Simulation summary

With r²SCAN, we obtain for cubic Ca3Ni4Zn4 (#217) an elastic stiffness constant C11 of 117 GPa, an elastic stiffness constant C12 of 58.7 GPa and an elastic stiffness constant C44 of 32.1 GPa. With r²SCAN+rVV10, we obtain for orthorhombic P4S3 (#62) an elastic stiffness constant C44 of 3.5 GPa, an elastic stiffness constant C55 of 10.3 GPa and an elastic stiffness constant C66 of 4.9 GPa. With r²SCAN+rVV10, we obtain for triclinic C8H18N2S (#2) an elastic stiffness constant C44 of 5.5 GPa, an elastic stiffness constant C55 of 3.7 GPa, an elastic stiffness constant C66 of 5.7 GPa, an elastic stiffness constant C14 of 1.2 GPa, an elastic stiffness constant C15 of 0.2 GPa and an elastic stiffness constant C16 of -1.3 GPa. With r²SCAN, we obtain for orthorhombic ZrTi4Ni2 (#65) an elastic stiffness constant C11 of 179 GPa, an elastic stiffness constant C12 of 116 GPa, an elastic stiffness constant C13 of 109 GPa, an elastic stiffness constant C22 of 182 GPa, an elastic stiffness constant C23 of 110 GPa and an elastic stiffness constant C33 of 185 GPa. With r²SCAN+rVV10, we obtain for CdSn2As2 (R-3m) an elastic stiffness constant C11 of 108 GPa, an elastic stiffness constant C12 of 42.4 GPa, an elastic stiffness constant C13 of 37.0 GPa, an elastic stiffness constant C33 of 84.4 GPa, an elastic stiffness constant C44 of 21.1 GPa and an elastic stiffness constant C14 of -3.6 GPa. Calculations on Ag3SeF2 (Immm) with r²SCAN yield an elastic stiffness constant C44 of 2.9 GPa, an elastic stiffness constant C55 of 15.3 GPa and an elastic stiffness constant C66 of 4.1 GPa. Calculations on triclinic CaNbO4 (#2) with r²SCAN yield an elastic stiffness constant C44 of 37.0 GPa, an elastic stiffness constant C55 of 35.1 GPa, an elastic stiffness constant C66 of 51.0 GPa, an elastic stiffness constant C14 of 0.6 GPa, an elastic stiffness constant C15 of 14.5 GPa and an elastic stiffness constant C16 of -15.7 GPa. With r²SCAN, we obtain for tetragonal Rh4AuIn5 (#123) an elastic stiffness constant C11 of 210 GPa, an elastic stiffness constant C12 of 110 GPa, an elastic stiffness constant C13 of 137 GPa, an elastic stiffness constant C33 of 167 GPa, an elastic stiffness constant C44 of 31.3 GPa and an elastic stiffness constant C66 of 64.4 GPa.